Q: What does LAK with a full core hole on r2SCAN geometries give for an O atom (of a hydroxyl; neighbours Zn at 1.96 Å (which has 4 O), Zn at 2.14 Å (5 O), Ga at 2.30 Å (6 O); H at 0.983 Å; 0.98 Å from the defect) at interstitial H (charge +1; as a hydroxyl; nearest metals Ga at 2.5 Å, Zn at 2.5 Å, Zn at 2.7 Å, Ga at 2.8 Å and Ga at 3.0 Å) in amorphous-phase InGaZnO4 (1 eV smearing, energy calibration from the experimental ZnO peak position) (remark: not checked against measurements; a learned potential made the glass; includes a lasting rearrangement of the glass)?
A: The X-ray absorption cross-section σ at O K-edge peak 1 of 2 is 0.98 Mb and the O K-edge absorption cross section at the 2nd of 2 peaks is 1.24 Mb.